Task: estimate the RPBE//r²SCAN+rVV10 result for the etch step (*O)3Si(OH) + H2O(g) → (*O)2Si(OH)2 + *OH (H2O breaking the Si-O back bond) on a-SiO2 (1.4 free OH nm⁻²) (at the Si atom initially coordinated to four O atoms at 1.62, 1.64, 1.64 and 1.66 Å, breaking the 1.66 Å bond, 1.45 nm² supercell) (remark: not checked against measurements; one patch of a glass that a learned potential made; one site of one small amorphous model; the surface is metastable, as it has a lower form).
Answer: reactant adsorption energy (negative if bound) -0.47 eV